* TaI5* + AlH3* → AlH3I* + TaI4* step on the (110) surface of Al3Ta with Al termination: rev-vdW-DF2 (remark: further bonds break past the saddle) d(Ta–I) at the transition state for the bond being cleaved 3.45 Å, I-Al bond length in the transition state (forming bond) 3.12 Å, magnitude of the imaginary vibrational wavenumber at the saddle point, slab kept rigid 59 cm⁻¹, net QTAIM charge on the adsorbate in the transition state -2.65 e, zero-point energy correction to the forward activation energy -0.05 eV
* Ta(NH2)(HI)I2* → Ta(NH2)I2* + HI* on TaN(10-11) (ε phase, N-term.): rev-vdW-DF2 (remark: the saddle is mainly another motion than the bond's breaking; further bonds break past the saddle) d(Ta–I) at the transition state for the bond being cleaved 2.94 Å, magnitude of the imaginary vibrational wavenumber at the saddle point, slab kept rigid 209 cm⁻¹, net QTAIM charge on the adsorbate in the transition state -0.45 e, zero-point energy correction to the forward activation energy -0.03 eV
* step TaI2* + H* → TaI* + HI* on TaSi2(10-12) with Si termination: rev-vdW-DF2 d(Ta–I) at the transition state for the bond being cleaved 4.82 Å, I-H bond length in the transition state (forming bond) 1.76 Å, magnitude of the imaginary vibrational wavenumber at the saddle point, slab kept rigid 32 cm⁻¹, net QTAIM charge on the adsorbate in the transition state 0.37 e, zero-point energy correction to the forward activation energy -0.07 eV